Simulation summary

At the HSE06 level, half-Heusler PtSnTi shows a calculated band gap of 1.31 eV.